Calculated properties

Compound & Functional & Remark & Result & measured \\
\hline
Si(111)–Os interface & r²SCAN with HSE06 band edges & - & n-type Schottky barrier height 0.557 eV; p-type Schottky barrier height 0.562 eV & Os on Si: Schottky barrier for electrons 0.7 eV (300 K, n-type, highest reported value) \\
InAs(110)–Ru interface & r²SCAN with HSE06 band edges & this method failed a lab check: a barrier's change between two contacts on one III–V crystal; this method failed a lab check: a barrier's change between two nitrides or other such compounds on Si or Ge & n-type Schottky barrier height -0.631 eV; p-type Schottky barrier height 0.881 eV & - \\
Ti$_{5}$Al$_{2}$C$_{3}$(0001) (R$\bar{3}$m) deposited on BiAlO$_{3}$(11$\bar{2}$0) (R3c) & r²SCAN+rVV10 with HSE06 band edges & this method failed a lab check: a barrier's change between two metals on one substrate & n-type Schottky barrier height 0.542 eV; p-type Schottky barrier height 3.14 eV & - \\
Nb$_{3}$Sn(111) (Pm$\bar{3}$n) deposited on HfO$_{2}$(111) (Fm$\bar{3}$m) & r²SCAN+rVV10 with HSE06 band edges & this method failed a lab check: a barrier's change between two metals on one substrate & n-type Schottky barrier height 1.37 eV; p-type Schottky barrier height 4.06 eV & - \\
Ta(110) (Im$\bar{3}$m) deposited on BaZnOS(010) (Cmcm) & r²SCAN+rVV10 with HSE06 band edges & this method failed a lab check: a barrier's change between two metals on one substrate & n-type Schottky barrier height 0.464 eV; p-type Schottky barrier height 2.91 eV & - \\
interface between Mo(110) and InTaO$_{4}$(010) (wolframite structure) & r²SCAN+rVV10 with HSE06 band edges & - & n-type Schottky barrier height 1.07 eV & - \\
Nb(110) (Im$\bar{3}$m) deposited on BN(0001) (P6$_{3}$/mmc) & r²SCAN+rVV10 with HSE06 band edges & this method failed a lab check: a barrier's change between two metals on one substrate & n-type Schottky barrier height 2.21 eV; p-type Schottky barrier height 3.31 eV & - \\
orthorhombic Ag2BaSnSe4(001) contacted by pyrochlore Bi2Ir2O7(100) & r²SCAN+rVV10 with HSE06 band edges & this method failed a lab check: a barrier's change between two metals on one substrate & n-type Schottky barrier height 0.778 eV; p-type Schottky barrier height 0.0947 eV & - \\
interface between Au(111) and Nb$_{2}$O$_{5}$(110) (B-type pentoxide structure) & r²SCAN+rVV10 with HSE06 band edges & - & n-type Schottky barrier height 1.87 eV & - \\
Re(0001)/single-layer MoS$_{2}$ contact & r²SCAN+rVV10 with HSE06 band edges & this method failed a lab check: a barrier's change between two contacts, against spectra & n-type Schottky barrier height 0.580 eV; p-type Schottky barrier height 1.50 eV & - \\
Pt(111) (Fm$\bar{3}$m) deposited on Zn$_{2}$V$_{2}$O$_{7}$(110) (C2/m) & r²SCAN+rVV10 with HSE06 band edges & this method failed a lab check: a barrier's change between two metals on one substrate & n-type Schottky barrier height 0.575 eV; p-type Schottky barrier height 2.88 eV & - \\
Ag(100) (Fm$\bar{3}$m) deposited on KSnAs(10$\bar{1}$0) (P6$_{3}$mc) & r²SCAN+rVV10 with HSE06 band edges & this method failed a lab check: a barrier's change between two metals on one substrate & n-type Schottky barrier height 0.774 eV; p-type Schottky barrier height 0.0873 eV & - \\